DFT results

Calculations on amorphous Zn63Hf28Ga9 oxide with r²SCAN (remark: a learned potential made the glass) yield a static dielectric constant of 14.771. With r²SCAN, we obtain for glassy Al$_{0.68}$Si$_{0.32}$O$_{0.992}$N$_{0.446}$ (remark: a learned potential made the glass) a static dielectric constant of 8.432. With r²SCAN, we obtain for glassy 60HfO$_2$-40TiO$_2$ (mol%) (remark: a learned potential made the glass) a static dielectric constant of 20.811. Calculations on glassy 36.8In$_2$O$_3$-34.2Ga$_2$O$_3$-29.1ZnO (mol%) with r²SCAN (remark: a learned potential made the glass) yield a static dielectric constant of 14.000. Calculations on glassy Zr$_{33.33}$O$_{66.67}$ with r²SCAN (remark: a learned potential made the glass) yield a static dielectric constant of 21.55 and an electronic dielectric constant ε$_∞$ of 4.72. Calculations on glassy Ge$_{31}$Sb$_{23}$As$_8$Te$_{38}$ with r²SCAN (remark: a learned potential made the glass) yield a static dielectric constant of 36.011. With r²SCAN, we obtain for glassy Si$_{0.8}$Ba$_{0.2}$O$_{0.43}$N$_{0.913}$ (remark: a learned potential made the glass) a static dielectric constant of 9.521. Calculations on glassy Si$_{22}$C$_{46}$H$_{32}$ (ρ = 2.333 g/cm³) with r²SCAN (remark: a learned potential made the glass) yield a static dielectric constant of 7.063. Calculations on glassy Si$_{28}$Se$_{72}$ with r²SCAN (remark: a learned potential made the glass) yield a static dielectric constant of 6.069. With r²SCAN, we obtain for amorphous C43Si36H21 at 2.476 g/cm³ (remark: a learned potential made the glass) a static dielectric constant of 9.186. With r²SCAN, we obtain for glassy Hf$_{0.68}$Al$_{0.32}$O$_{0.978}$N$_{0.575}$ (remark: a learned potential made the glass) a static dielectric constant of 18.977. With r²SCAN, we obtain for glassy 72.2TiO$_2$-15.5SiO$_2$-9.3GeO$_2$-3.1La$_2$O$_3$ (mol%) (remark: a learned potential made the glass) a static dielectric constant of 20.591. Calculations on glassy 74.2SiO$_2$-15.1B$_2$O$_3$-10.7Na$_2$O (mol%) with r²SCAN (remark: a learned potential made the glass) yield a static dielectric constant of 4.866. With r²SCAN, we obtain for amorphous Si50Ca27B14Y9 oxynitride with 39% N (remark: a learned potential made the glass) a static dielectric constant of 9.547. With r²SCAN, we obtain for amorphous Zn52Ga28Sn11Al9 oxide (remark: a learned potential made the glass) a static dielectric constant of 12.033. Calculations on glassy 75ZrO$_2$-25La$_2$O$_3$ (mol%) with r²SCAN (remark: a learned potential made the glass) yield a static dielectric constant of 24.810.